tetragonal Sn₄CuPt₃Ba₂ [P-4m2] by r2SCAN meta-GGA -> mean Bader basin volume (Ba) 25.6 Å³, mean Bader basin volume (Pt) 27.4 Å³, mean Bader basin volume (Cu) 18.0 Å³, mean Bader basin volume (Sn) 22.4 Å³